Computed values

binary-encounter-Bethe (BEB) theory on Hartree-Fock orbitals with an ωB97M-V threshold gives gaseous Hf(MeCp)(NMe2)2 (name: bis(dimethylamido)(methylcyclopentadienyl)hafnium) (remark: not checked against measurements; Hartree-Fock's electronic state may differ from DFT's) a maximum total electron-impact ionization cross section of 33.9 Å² and a peak position of the electron-impact ionization cross section of 72 eV.